Computed values

Task: estimate the HSE06 on r²SCAN geometries result for an O atom (of a hydroxyl; neighbours Ga at 1.96 Å (which has 4 O), Zn at 2.03 Å (4 O), Zn at 2.32 Å (4 O); H at 0.974 Å; 0.97 Å from the defect) at an O vacancy holding two H (charge +2; as one H on metal and a hydroxyl; the missing O was bonded to 1 Ga and 3 Zn; nearest metals Zn at 1.8 Å, Zn at 1.9 Å, Zn at 2.7 Å, Ga at 3.1 Å and In at 3.4 Å) in am-InGaZnO4 (remark: such values missed their lab check; a learned potential made the glass; the sign means little, as η is near 1).
Answer: electric quadrupole coupling constant C_Q of the O-17 nucleus -5.41 MHz and asymmetry ηQ of the quadrupole coupling tensor 0.92